Calculated properties

Within r2SCAN+rVV10, C-terminated MoC(0001) with a W(110) overlayer is found to have a W_sep of 8.56 J m-2, a min(W_sep, 2γ_metal) of 7.82 J m-2, a Young contact angle θY of 0 ° and an interfacial separation of 1.42 Å. R-3m CaCN2(01-12) on R-3 ZnPdF6(01-12) was studied in r2SCAN+rVV10 with HSE06 band edges, where its hole barrier from CaCN2 into ZnPdF6 equals 2.62 eV and its electron barrier from ZnPdF6 into CaCN2 equals 3.58 eV. Within r2SCAN+rVV10 with HSE06 band edges, tetragonal BiOI(001) on top of monoclinic NdS2(100) (remark: 4f levels left out) is found to have a hole barrier from BiOI into NdS2 of -1.54 eV and an electron barrier from NdS2 into BiOI of -0.544 eV. rhombohedral LaAlO3(10-14) covered by CsCl-type PrCd(110) was studied in r2SCAN+rVV10, where its shortest interfacial contact distance equals 2.50 Å and its interface dipole potential equals 0.651 eV. a film of amorphous Ta0.6Si0.4O2.3 on GaN was studied in dielectric-dependent PBE0 (remark: a learned potential made the glass), where its calculated insulator band gap equals 6.38 eV. Within r2SCAN+rVV10 with HSE06 band edges, cubic SrF2(110) on top of tetragonal CdSiAs2(101) is found to have a hole barrier from SrF2 into CdSiAs2 of -4.80 eV and an electron barrier from CdSiAs2 into SrF2 of 2.82 eV. Within DFT (PBEsol), Hf2Ti3ZnB8 (R-3m) is found to have a mean atomic volume of 10.1 Å^3/atom. cubic LaAlO3(100) on top of monoclinic BiVO4(010) was studied in r2SCAN+rVV10 with HSE06 band edges, where its hole barrier from LaAlO3 into BiVO4 equals 0.169 eV and its electron barrier from BiVO4 into LaAlO3 equals 1.90 eV. the MoS2 monolayer/Ni(100) interface was studied in r2SCAN+rVV10, where its energy per unit area to separate the interface into unrelaxed slabs equals 1.91 J m-2, its interfacial spacing equals 1.95 Å, its contact work function equals 5.06 eV and its change in E_vac after adding the 2D layer equals -0.112 eV. ZnIn2SnP4 (I-42m) was studied in HSE06 hybrid DFT, where its calculated band gap equals 1.46 eV. Within r2SCAN+rVV10, rhombohedral SrCN2(01-12) covered by α-Al(110), fit 2 is found to have a shortest interfacial contact distance of 1.97 Å and an interface dipole potential of 1.91 eV. the junction between In0.6875Ga0.3125As0.8125P0.1875 and In0.25Al0.6875Ga0.0625As on a (001) InP substrate was studied in HSE06 + spin-orbit coupling, where its electron barrier from In0.6875Ga0.3125As0.8125P0.1875 into In0.25Al0.6875Ga0.0625As equals 0.798 eV, its hole barrier from In0.6875Ga0.3125As0.8125P0.1875 into In0.25Al0.6875Ga0.0625As equals 0.241 eV, its calculated band gap of In0.6875Ga0.3125As0.8125P0.1875 equals 0.660 eV and its calculated band gap of In0.25Al0.6875Ga0.0625As equals 1.70 eV. zircon-type TaBO4(100) covered by cubic KZnF3(110) was studied in r2SCAN+rVV10, where its W_sep equals 1.53 J m-2, its shortest interfacial contact distance equals 2.02 Å and its interface dipole potential equals -0.439 eV. YNi2Si2 (Pbcm) was studied in r2SCAN+rVV10, where its adhesion energy per unit area on Mg(0001) calculated with r2SCAN+rVV10 equals 1.42 J m-2, its γ_int with Mg(0001) (r²SCAN+rVV10) equals 0.84 J m-2 and its r2SCAN+rVV10 wetting ratio with Mg(0001) equals 1.01. cubic CaS(100) on top of tetragonal BaS3(100) was studied in r2SCAN+rVV10 with HSE06 band edges, where its hole barrier from CaS into BaS3 equals -0.137 eV and its electron barrier from BaS3 into CaS equals 0.807 eV. Within r2SCAN meta-GGA, orthorhombic WHfB3 (Cmcm, no. 63) is found to have an E_f of -0.76 eV/atom.